First-principles data

Within DFT-LDA, a free-standing 2D crystal of Sb₂SeTe₂ (remark: doubtful) is found to have a conduction band minimum below the vacuum level of 4.75 eV.
Within DFT (PBE), a free-standing 2D crystal of ordered WS₁.₅Se₀.₅ (εxx = +4%, other strain components zero, x ∥ shortest lattice vector) (remark: doubtful) is found to have a conduction band minimum below the vacuum level of 3.94 eV.
A free-standing 2D crystal of As₂Se₃ was studied in RPBE+D3, where its conduction band minimum below the vacuum level equals 4.37 eV.
A free-standing 2D crystal of InTe was studied in PBE+D2, where its conduction band minimum below the vacuum level equals 3.79 eV.
A free-standing 2D crystal of As₄P₃I₃ (under an in-plane biaxial strain of +4%) was studied in DFT (PBE) (remark: doubtful), where its conduction band minimum below the vacuum level equals 5.18 eV.
Within PW91, a free-standing 2D crystal of VReS₄ (keeping the MoReS₄ lattice) is found to have a conduction band minimum below the vacuum level of 4.74 eV.
Within DFT (PBE), a free-standing 2D crystal of BiSbBr₆ is found to have a conduction band minimum below the vacuum level of 4.11 eV.
Within DFT (PBE), a sheet of Bi2Sb2STe5 (remark: doubtful) is found to have a conduction band minimum below the vacuum level of 4.68 eV.
Within DFT (PBEsol), a free-standing 2D crystal of CrFeBr₆ (under an in-plane biaxial strain of -0.8%) (remark: not the ground state) is found to have a conduction band minimum below the vacuum level of 6.12 eV.
A free-standing 2D crystal of SbInSe₂Te (keeping the SbGaSe₂Te lattice) was studied in DFT (PBE) (remark: doubtful), where its conduction band minimum below the vacuum level equals 3.80 eV.
A sheet of ZnSnS2 was studied in DFT-LDA (remark: doubtful), where its conduction band minimum below the vacuum level equals 4.48 eV.
Within DFT (PBE), a sheet of Pt4SeS7 (remark: doubtful) is found to have a conduction band minimum below the vacuum level of 4.70 eV.
A free-standing 2D crystal of GeSb₂Se₂Te₂ (uniaxial strain εxx = -1.5%, x ∥ shortest lattice vector) was studied in DFT-LDA (remark: doubtful), where its conduction band minimum below the vacuum level equals 5.73 eV.
Within DFT (PBE), a free-standing 2D crystal of SnTe (remark: doubtful: the k-points may have missed a band edge, or a crossing of bands) is found to have a conduction band minimum below the vacuum level of 3.41 eV.
Within DFT (PBE), a free-standing 2D crystal of Sb₂Se₃ is found to have a conduction band minimum below the vacuum level of 4.45 eV.
Within DFT (PBEsol), a free-standing 2D crystal of GaTe (under an in-plane biaxial strain of -1%) is found to have a conduction band minimum below the vacuum level of 3.79 eV.
A sheet of Sn2PNCl2 was studied in PBEsol+D3(BJ) (remark: doubtful), where its conduction band minimum below the vacuum level equals 5.13 eV.
Within DFT (PBEsol), a free-standing 2D crystal of CdTeMoO₆ (uniaxial ΔL/L0 = -1.5% along the in-plane direction orthogonal to a shortest lattice vector) is found to have a conduction band minimum below the vacuum level of 4.85 eV.
A free-standing 2D crystal of GeBiSbSe₄ was studied in DFT (PBEsol), where its conduction band minimum below the vacuum level equals 4.84 eV.
A sheet of SnSe (-1% biaxial strain in its plane) was studied in DFT (PBEsol), where its conduction band minimum below the vacuum level equals 3.42 eV.
Within DFT (PBE), a free-standing 2D crystal of GeS is found to have a conduction band minimum below the vacuum level of 3.35 eV.
Within AM05, a sheet of MoS2 (+1.6% biaxial strain in its plane) is found to have a conduction band minimum below the vacuum level of 4.33 eV.
A sheet of SnPt3S2Se6 (+1.6% uniaxial strain along a shortest lattice vector) was studied in RPBE, where its conduction band minimum below the vacuum level equals 4.36 eV.
A free-standing 2D crystal of GaS (uniaxial ΔL/L0 = +1% along the in-plane direction orthogonal to a shortest lattice vector) was studied in DFT (r2SCAN), where its conduction band minimum below the vacuum level equals 3.77 eV.
Within HSEsol, a free-standing 2D crystal of RuBr₃ is found to have a conduction band minimum below the vacuum level of 5.33 eV.
A free-standing 2D crystal of InS (uniaxial ΔL/L0 = -1.5% along the in-plane direction orthogonal to a shortest lattice vector) was studied in DFT (PBEsol), where its conduction band minimum below the vacuum level equals 4.71 eV.
Within hybrid DFT (HSE06), a sheet of MgBr2 is found to have a conduction band minimum below the vacuum level of 2.07 eV.
Within DFT (PBEsol), a free-standing 2D crystal of ordered BiBr₀.₅I₀.₅Cl₂ (under an in-plane biaxial strain of +1.5%) (remark: doubtful) is found to have a conduction band minimum below the vacuum level of 4.34 eV.
A free-standing 2D crystal of ordered Ge₀.₅Sn₀.₅Se₂ (keeping the HfSnSe₄ lattice) was studied in PW91, where its conduction band minimum below the vacuum level equals 5.69 eV.
Within DFT-LDA, a free-standing 2D crystal of GeBiSbTe₄ (uniaxial ΔL/L0 = +2% along the in-plane direction orthogonal to a shortest lattice vector) is found to have a conduction band minimum below the vacuum level of 4.52 eV.
A free-standing 2D crystal of ordered Mo₀.₇₅W₀.₂₅S₂ (under an in-plane biaxial strain of +3.2%) was studied in HSE06@PBE, where its conduction band minimum below the vacuum level equals 4.36 eV.
A free-standing 2D crystal of Ga₃Se₂S was studied in DFT-LDA (remark: doubtful), where its conduction band minimum below the vacuum level equals 4.10 eV.